Compound & Symmetry & Theory & Incompressibility [GPa] \\
\hline
orthorhombic As1 Cd1 P1 Sn1 & I2$_{1}$2$_{1}$2$_{1}$ & N12 & 59 \\
tetragonal Ge1 Y1 Zr1 & P4/nmm & PET-OMAD-S (machine-learned potential) & 80 \\
trigonal C2 N2 Nb3 Ta1 & P3m1 & SevenNet-0 (machine-learned potential) & 270 \\
tetragonal Ni1 Sn2 & I4/mcm & GGA-PBEsol & 101 \\
trigonal Ba3 O2 P2 S6 & P$\bar{3}$m1 & MACE-MPA-0+D3(BJ) (machine-learned potential) & 37 \\
trigonal Cu3 In3 S5 Se1 & P31m & GGA-PBEsol & 70 \\
monoclinic Cd3 Se4 Te1 Zn2 & Cm & MACE-MPA-0 (machine-learned potential) & 44 \\
tetragonal Cl1 K2 O1 Rb1 & P4/mbm & MACE-MPA-0+D3(BJ) (machine-learned potential) & 25 \\